Si(001)-(2×1) with SB steps having rebonded edges and H passivation away from the reaction site, reaction Br* + H* → HBr(g) (recombinative desorption) at the two atoms of the upper terrace's last dimer (Ge-Br and Ge-H), 4.73 nm² supercell by HSE06-D3(BJ)//r2SCAN+rVV10 with a ωB97M-V cluster correction (remark: r2SCAN+rVV10 missed its lab check on barriers; a lower path may exist; the saddle may be that of another motion) => forward reaction barrier, E$_{a}$,fwd 2.07 eV, reverse activation barrier measured from the adsorbed final state 0.02 eV, maximum uphill energy along the full pathway through desorption, from any state to any later one 2.43 eV
H/Si(001)-(2×1), H-covered everywhere but the reaction site, reaction Si2H6(g) → SiH3* + SiH3* (dissociative adsorption) at neighbouring atoms of two dimers in one row (bare Si and bare Si), 2.36 nm² supercell by rev-vdW-DF2//r2SCAN+rVV10 (remark: r2SCAN+rVV10 missed its lab check on barriers) => energy barrier measured from the adsorbed state 0.14 eV, transition-state energy relative to the separated reactants -0.29 eV, reverse barrier 2.46 eV, energetic span of the reaction path (largest rise from any state to a later one) 0.14 eV
model SiOCH: methylated a-SiO$_{2}$, 2.8 Si-CH$_{3}$ nm⁻², 1.4 OH nm⁻², reaction O-H* + HfCp2Cl2 → O-Hf(C5H5)Cl2* + CpH (HfCp2Cl2 = dichlorobis(cyclopentadienyl)hafnium), surface cell area 1.45 nm² by optB88-vdW//r2SCAN+rVV10 (remark: r2SCAN+rVV10 missed its lab check on barriers; a lower path may exist; one patch of a glass that a learned potential made; the slab may have a lower form) => reaction barrier from the adsorbed state 1.13 eV, transition-state energy relative to the separated reactants 0.06 eV
H-Ge(111) surface with each top Ge atom singly terminated, etch step (*Ge)3GeF + HF(g) + HF(g) → (*Ge)2GeF2 + *GeH + HF(g) (HF breaking the Ge-Ge back bond, with a second HF as the proton's relay), cell area 1.25 nm² by rev-vdW-DF2//r2SCAN+rVV10 (remark: r2SCAN+rVV10 missed its lab check on barriers) => activation energy E$_{a}$ with respect to the adsorbed reactant state 2.08 eV, transition-state energy relative to the separated reactants 1.22 eV, E(TS) − E(adsorbed products) 1.26 eV
α-phase Al$_{2}$O$_{3}$(0001) surface after hydroxylation, with an areal density of bridging OH of 15.3 nm⁻², reaction O-H* + (O)2HfCl2* → (O)3HfCl* + HCl (later ligand exchange; following O-H* + HfCl4 → O-HfCl3* + HCl and then O-H* + O-HfCl3* → (O)2HfCl2* + HCl; the grafted Hf is bonded to two O and two OH of the surface), 1.37 nm² supercell by HSE06-D3(BJ)//r2SCAN+rVV10 (remark: r2SCAN+rVV10 missed its lab check on barriers; no saddle was found) => forward reaction barrier, E$_{a}$,fwd 1.31 eV, maximum uphill energy along the full pathway through desorption, from any state to any later one 1.31 eV
amorphous HfO$_{2}$ surface with an OH density of 6.7 nm⁻², reaction SiMe2(tBu)(NMe2) → SiMe2(tBu)* + NMe2* (with further changes of bonds; SiMe2(tBu)(NMe2) = (tert-butyl)(dimethylamino)dimethylsilane), surface cell area 1.19 nm² by optB88-vdW//r2SCAN+rVV10 (remark: r2SCAN+rVV10 missed its lab check on barriers; a lower path may exist; one patch of a glass that a learned potential made) => reaction barrier from the adsorbed state 2.05 eV, transition-state energy relative to the separated reactants 0.78 eV
amorphous Si$_{3}$N$_{4}$ with surface densities of 4.3 NH$_{2}$ and 4.3 NH per nm², reaction pyrrole → NC4H4* + H* (by N-H scission, opening one of the surface's Si-N bonds), surface cell area 1.16 nm² by ωB97M-V//r2SCAN+rVV10 (remark: r2SCAN+rVV10 missed its lab check on barriers; a lower path may exist; its edge-sharing tetrahedra may be unusually reactive; one patch of a glass that a learned potential made; the slab has a lower form) => reaction barrier from the adsorbed state 1.60 eV, transition-state energy relative to the separated reactants 0.79 eV
clean (100) surface of TiN, reaction EtSH → SEt* + H* (by S-H scission, with the H going to the surface's N; EtSH = ethanethiol), surface cell area 1.16 nm² by RPBE//r2SCAN+rVV10 (remark: r2SCAN+rVV10 missed its lab check on barriers) => reaction barrier from the adsorbed state 0.32 eV, transition-state energy relative to the separated reactants 0.37 eV
wurtzite CoO(0001) with 5.7 bridging OH per nm² (a model of cobalt's native oxide), reaction [C6H5N]H* + MoCl5 → [C6H5N]MoCl4* + HCl at a full inhibitor layer of aniline (bound by aniline + OH* → C6H6N* + H2O; 3.6 per nm²), 1.40 nm² cell by rev-vdW-DF2//r2SCAN+rVV10 (remark: not checked against measurements; from a constrained structure, not a true saddle; its electronic state is in doubt; the adsorbed precursor is ionized, so this holds only at about one per cell; this method nearly closes the oxide's gap) => reaction barrier from the adsorbed state 0.69 eV
otherwise pristine Si(001)-2×1 surface except for one C atom located just underneath the site, reaction H* + H* → H2(g) (recombinative desorption) at neighbouring atoms of two dimers in one row (Si-H and Si-H), 2.36 nm² supercell by rev-vdW-DF2//r2SCAN+rVV10 (remark: r2SCAN+rVV10 missed its lab check on barriers; a bare dimer is flat rather than buckled in some state; a state with two lone dangling bonds may have a lower, spin-polarized form) => forward reaction barrier, E$_{a}$,fwd 2.48 eV, reverse activation barrier measured from the adsorbed final state 0.45 eV